- NiPt [R-3m], (11-20) surface, 6.7 Å film: DFT-PBEsol mean nearest-neighbour distance 2.506 Å, film thickness measured between the outermost atomic centers 5.224 Å, separation of the closest pair of atoms 2.433 Å